Q: What does TASK give for NiAl₂B₂ (space group P4/mbm)?
A: The density of states within about 0.4 eV of the Fermi energy is 0.267 states/eV per atom.

Task: estimate the r2SCAN result for ZnCuO₂ (space group P4/mmm).
Answer: density of states within about 0.4 eV of the Fermi energy 0.361 states/eV per atom

Task: estimate the PBEsol result for a substitutional aluminum impurity at the gallium site in Ca₃Pt₄Ga₄ (space group I4̄2m) (1 in 12).
Answer: density of states within about 0.4 eV of the Fermi energy 0.337 states/eV per atom

Task: estimate the LDA result for a neutral oxygen interstitial defect in Y₃Zn (space group P4/mmm) (32-atom cell).
Answer: density of states within about 0.4 eV of the Fermi energy 1.229 states/eV per atom

Task: estimate the r2SCAN result for CaPt₂GeSi (space group P4/nmm).
Answer: density of states within about 0.4 eV of the Fermi energy 0.426 states/eV per atom

Task: estimate the r²SCAN+rVV10 result for a substitutional cobalt impurity at the nickel site in NiGa₅ (space group I4/mcm) (1 in 4) (remark: doubtful).
Answer: density of states within about 0.4 eV of the Fermi energy 0.289 states/eV per atom

Q: What does r2SCAN give for Ti substituting for Ca in BaCa2Mg9 (space group R-3m) (25% Ti)?
A: The density of states within about 0.4 eV of the Fermi energy is 0.642 states/eV per atom, the DOS spin polarization near E_F is 9.72 %, the total magnetization of the cell is 3.289 Bohr magnetons and the largest local magnetic moment (spin contribution) is 1.714 Bohr magnetons.

Q: What does r²SCAN+D3(BJ) give for the neutral platinum vacancy (site 4 of 4) in Pt₄S₆SeTe (space group P3m1) (36-atom cell)?
A: The density of states within about 0.4 eV of the Fermi energy is 0.288 states/eV per atom.

Task: estimate the r²SCAN+rVV10 result for S substituting for Br in WOBr2I2 (space group C2/m) (10% S).
Answer: density of states within about 0.4 eV of the Fermi energy 0.275 states/eV per atom

Task: estimate the HSE06 result for W₃Mo₃Cr₂N₈ (space group P3m1).
Answer: density of states within about 0.4 eV of the Fermi energy 0.331 states/eV per atom

Q: What does PBEsol give for Cd substituting for Au in Be12Au (space group I4/mmm) (1 in 4)?
A: The density of states within about 0.4 eV of the Fermi energy is 0.251 states/eV per atom.

Q: What does r2SCAN give for NbTe₂ (space group P6₃/mmc)?
A: The density of states within about 0.4 eV of the Fermi energy is 0.636 states/eV per atom.

Task: estimate the PBEsol result for a substitutional vanadium impurity at the gold site in delta-AuSn (1 in 16) (remark: doubtful).
Answer: density of states within about 0.4 eV of the Fermi energy 0.411 states/eV per atom and total magnetization of the cell 2.805 Bohr magnetons

Task: estimate the HSE06 result for Pb substituting for Sb in Pd6SiSb2 (space group P31m) (1 in 12).
Answer: density of states within about 0.4 eV of the Fermi energy 0.248 states/eV per atom

Q: What does r²SCAN+rVV10 give for the neutral titanium vacancy (11-fold site) in Ti₆CoSe₂ (space group P31m) (27-atom cell)?
A: The density of states within about 0.4 eV of the Fermi energy is 0.812 states/eV per atom.

Q: What does TM give for a neutral Si vacancy (next to 1 Ge, 3 Hf, 4 Si and 2 Ti) in Hf2Ti2GeSi7 (space group C2) (24-atom cell)?
A: The density of states within about 0.4 eV of the Fermi energy is 0.465 states/eV per atom.